Simulation summary

the reaction Ru(C2H5)Cp(CO)2* → Ru(C2H5)(CO)2* + (Cp)* on Ru(0001) precovered with 1.9 (Cp) per nm², 1.59 nm² cell
functional: r2SCAN+rVV10//rev-vdW-DF2
remark: the same calculation in rev-vdW-DF2 missed its lab check on clean surfaces' barriers; DFT didn't follow the whole path
reaction barrier measured from the adsorbed reactant: 0.86 eV
transition-state energy referenced to the vapour-phase reactant: -2.44 eV

reaction MoCp(CO)2(NO)* → MoCp(CO)2* + NO* on Mo(110) precovered with 9.1 CO per nm², 1.75 nm² cell
functional: r2SCAN+rVV10//rev-vdW-DF2
remark: the same calculation in rev-vdW-DF2 missed its lab check on clean surfaces' barriers; an adsorbed state may be short-lived; the barrier may be too high, as the path starts above the reactants' lowest state; the saddle has no imaginary mode on a rigid slab; a lower path, on which other bonds change too, may exist
reaction barrier measured from the adsorbed reactant: 1.79 eV

dissociation of adsorbed SiH₃Cl into SiH₂Cl* and H* on Si-terminated CoSi₂(111) bearing 1.8 PF₃ per nm², 1.12 nm² cell
functional: RPBE//rev-vdW-DF2
remark: the saddle is mainly another motion than the bond's breaking; DFT didn't follow the whole path; the reactant is unbound in this method, so this means little
reaction barrier measured from the adsorbed reactant: 0.66 eV

Ir(acac)(CO)₂(a) → Ir(CO)₂(a) + acac(a) on B-covered Ir(111), 23.0 B per nm², 1.61 nm² cell, acac: acetylacetonate
functional: RPBE//rev-vdW-DF2
remark: the layer has a lower arrangement that the search missed; the search may have missed a lower arrangement of the layer; DFT didn't follow the whole path
reaction barrier measured from the adsorbed reactant: 0.50 eV
transition-state energy referenced to the vapour-phase reactant: -0.08 eV
change in transition-state energy from the clean surface, with both energies relative to the gas: -0.58 eV

the reaction MoO2* → MoO* + O* on Si-terminated Mo3Si(110) precovered with 14.8 Si per nm², 1.35 nm² cell
functional: RPBE//rev-vdW-DF2
remark: the surface itself rearranges; a ligand has nearly left the adsorbed molecule; the layer has a lower arrangement that the search missed; the saddle has no imaginary mode on a rigid slab; a lower path, on which other bonds change too, may exist; the barrier may be too low, as DFT didn't follow the whole path
reaction barrier measured from the adsorbed reactant: 0.28 eV

cyclo[C(CH₂CH₃)(SiI₃)CHCHCHCH](ads) → cyclo[C(CH₂CH₃)(SiI₂)CHCHCHCH](ads) + I(ads) on Ni/Si-terminated NiSi(010), axes ordered b < a < c
functional: optB88-vdW//rev-vdW-DF2
remark: the same calculation in rev-vdW-DF2 missed its lab check; the surface itself rearranges; further bonds break past the saddle
reaction barrier measured from the adsorbed reactant: 0.48 eV
transition-state energy referenced to the vapour-phase reactant: -1.69 eV

AlH* → Al* + H* on Al-terminated NiAl(100)
functional: RPBE//rev-vdW-DF2
reaction barrier measured from the adsorbed reactant: 0.58 eV

reaction Al(iPr-amd)I2* → AlI2* + iPr-amd* on Al/Cu-terminated η2-CuAl(001) (axes b < c < a), iPr-amd: N,N'-diisopropylacetamidinate
functional: rev-vdW-DF2
remark: this method missed its lab check
reaction barrier measured from the adsorbed reactant: 0.42 eV
transition-state energy referenced to the vapour-phase reactant: -1.57 eV

CH₃CH(CH₃)O(a) → CH₃C(CH₃)O(a) + H(a) on the Co(0001) facet
functional: rev-vdW-DF2
remark: this method missed its lab check
reaction barrier measured from the adsorbed reactant: 0.87 eV

H elimination from adsorbed SiH₄ to adsorbed SiH₃ on Si-terminated PtSi(011) (lattice axes b < a < c) carrying 6.3 Cl/nm², 1.58 nm² cell
functional: rev-vdW-DF2
remark: this method missed its lab check on clean surfaces' barriers; the surface itself rearranges
reaction barrier measured from the adsorbed reactant: 0.42 eV
transition-state energy relative to the separately adsorbed products: 0.57 eV
transition-state energy referenced to the vapour-phase reactant: 0.24 eV

the reaction Ru(CH3NC(CH3)NCH2)(Me-amd)* → Ru(Me-amd)* + CH3NC(CH3)NCH2* on Al/Ru-terminated RuAl(110), Me-amd: N,N'-dimethylacetamidinate
functional: optB88-vdW//rev-vdW-DF2
remark: the same calculation in rev-vdW-DF2 missed its lab check; the barrier may be too low, as DFT didn't follow the whole path; the barrier may be far too high, as the path may not begin at the reactant's lowest pose
reaction barrier measured from the adsorbed reactant: 1.66 eV

Ti(HI)(NH)I₃(a) → Ti(NH)I₃(a) + HI(a), TiN(100), N/Ti termination
functional: rev-vdW-DF2
remark: this method missed its lab check
reaction barrier measured from the adsorbed reactant: 0.06 eV

dissociation of adsorbed SiHCl₃ into SiCl₃* and H* on Si-terminated WSi₂(112) (tetragonal phase) bearing 9.6 CO per nm², 1.24 nm² cell
functional: rev-vdW-DF2
remark: this method missed its lab check on clean surfaces' barriers; the surface itself rearranges; the layer rearranges into a lower form than its reference; the layer has a lower arrangement that the search missed; the barrier may be far too high, as the path may not begin at the reactant's lowest pose; the saddle has no imaginary mode on a rigid slab; a structure isn't fully relaxed; counts from the reactant's rearranged layer; the top may be too high, as its layer is in a higher form than the reactant's; the search may have missed a lower arrangement of the layer; may include a further rebuilding of the surface; the layer is metastable; the saddle is mainly another motion than the bond's breaking
reaction barrier measured from the adsorbed reactant: 1.56 eV

loss of one F atom from adsorbed AlH₂F to the surface, forming AlH₂* and F*, on Al-terminated Ni₂Al₃(101̄1)
functional: r2SCAN+rVV10//rev-vdW-DF2
remark: the same calculation in rev-vdW-DF2 missed its lab check
reaction barrier measured from the adsorbed reactant: 0.37 eV
transition-state energy referenced to the vapour-phase reactant: -2.15 eV

the reaction CH3CH(CH3)NH* → CH3CH(CH3)N* + H* on Al/Cu-terminated θ-CuAl2(101)
functional: optB88-vdW//rev-vdW-DF2
remark: the same calculation in rev-vdW-DF2 missed its lab check
reaction barrier measured from the adsorbed reactant: 1.38 eV

decomposition of adsorbed Rh(CH₂CHCH)(CO)₂ to adsorbed Rh(CO)₂ and adsorbed CH₂CHCH on the Rh(100) surface
functional: r2SCAN+rVV10//rev-vdW-DF2
remark: the same calculation in rev-vdW-DF2 missed its lab check
reaction barrier measured from the adsorbed reactant: 0.19 eV

ZrBr₂* → ZrBr* + Br* on Si-terminated ZrSi₂(021) (c < a < b)
functional: rev-vdW-DF2
remark: this method missed its lab check
reaction barrier measured from the adsorbed reactant: 0.73 eV

the reaction I2* → 2 I* on Si-terminated MnP-type RhSi(011) (axes b < a < c) precovered with 8.8 Cl per nm², 1.58 nm² cell
functional: RPBE//rev-vdW-DF2
remark: the saddle has no imaginary mode on a rigid slab; the reactant is unbound in this method, so this means little
reaction barrier measured from the adsorbed reactant: 0.90 eV

reaction AlH3(N(CH3)3)* → AlH2(N(CH3)3)* + H* on Al/Co-terminated CoAl(110) precovered with 14.3 Al per nm², 0.91 nm² cell
functional: rev-vdW-DF2
remark: this method missed its lab check on clean surfaces' barriers; the barrier may be too high, as the path starts above the reactants' lowest state
reaction barrier measured from the adsorbed reactant: 0.47 eV
transition-state energy referenced to the vapour-phase reactant: -1.25 eV
change in transition-state energy from the clean surface, with both energies relative to the gas: 2.15 eV

reaction Hf(N(CH3)2)(NH2)(Cp)* → Hf(N(CH3)2)(Cp)* + NH2* on Hf/N-terminated HfN(100)
functional: RPBE//rev-vdW-DF2
reaction barrier measured from the adsorbed reactant: 0.96 eV

loss of one Cl atom from adsorbed SiCl₂I to the Si/Ti-terminated Ti₅Si₃(0001) surface, leaving SiClI* and Cl*
functional: r2SCAN+rVV10//rev-vdW-DF2
remark: the same calculation in rev-vdW-DF2 missed its lab check; run without spin, with rev-vdW-DF2's change with spin added; the program warned about an electronic state; the barrier may be too low, as DFT didn't follow the whole path
reaction barrier measured from the adsorbed reactant: 0.74 eV

C2* → 2 C* on the Si-terminated Mo₅Si₃(110) surface
functional: RPBE//rev-vdW-DF2
reaction barrier measured from the adsorbed reactant: 1.79 eV

Cl loss from adsorbed RhCl(CO)₂ to give Rh(CO)₂* and Cl* on the Al/Rh termination of RhAl(110) after preadsorption of 3.0 CH₃CH(CH₂)CH₃/nm², 1.01 nm² cell
functional: optB88-vdW//rev-vdW-DF2
remark: the same calculation in rev-vdW-DF2 missed its lab check on clean surfaces' barriers
reaction barrier measured from the adsorbed reactant: 0.02 eV
transition-state energy referenced to the vapour-phase reactant: -3.13 eV

the reaction TaBr5* → TaBr4* + Br* on Si-terminated TaSi2(10-12) precovered with 13.8 H per nm², 1.53 nm² cell
functional: rev-vdW-DF2
remark: this method missed its lab check on clean surfaces' barriers; it may split as it lands
reaction barrier measured from the adsorbed reactant: 0.68 eV

SiH₂I₂* → SiH₂I* + I* on δ-Ni₂Si(100) (b < a < c), Ni-terminated, 5.7 Cl nm⁻² precoverage, 1.05 nm² cell
functional: rev-vdW-DF2
remark: this method missed its lab check on clean surfaces' barriers; an adsorbed state may be short-lived; it may split as it lands
reaction barrier measured from the adsorbed reactant: 0.28 eV

PH* dissociation to H* and P* on the Pt(111) surface
functional: r2SCAN+rVV10//rev-vdW-DF2
remark: the same calculation in rev-vdW-DF2 missed its lab check; the saddle is mainly another motion than the bond's breaking
reaction barrier measured from the adsorbed reactant: 0.63 eV

decomposition of adsorbed Al(CH₃)₃Cl to adsorbed Al(CH₃)₂Cl and adsorbed CH₃ on the Ni(111) surface
functional: RPBE//rev-vdW-DF2
remark: a bond is so stretched that an adsorbate may be little more than its pieces; only an estimate, as no saddle converged
reaction barrier measured from the adsorbed reactant: 0.10 eV

the reaction cyclo[CH(SiH2)CHCHCHCH]* → cyclo[CH(SiH)CHCHCHCH]* + H* on Si/Ti-terminated C54-TiSi2(131) (axes a < b < c)
functional: RPBE//rev-vdW-DF2
remark: an adsorbate has partly split
reaction barrier measured from the adsorbed reactant: 0.48 eV

the reaction AlCl2I* → AlClI* + Cl* on Al-terminated D023-ZrAl3(110)
functional: rev-vdW-DF2
remark: this method missed its lab check
reaction barrier measured from the adsorbed reactant: 0.10 eV
transition-state energy referenced to the vapour-phase reactant: -2.27 eV